[PBEsol] hydroxylated (101) face of α-cristobalite SiO₂ with 4.9 OH nm⁻² present as single silanols, band of the Si-O stretch of OH bonded to Si (mixed with the motion of the slab's own bonds; 2 modes per cell) at the reacting site after the step O-MoCl4* + SiH4 → O-MoHCl3* + SiH3Cl (earlier: MoCl5 binds at O-H and loses Cl as HCl), in-plane cell area of 1.6 nm² (remark: not checked against measurements; the product may have lower forms): infrared intensity (per cell, field normal to the surface) = 26 km/mol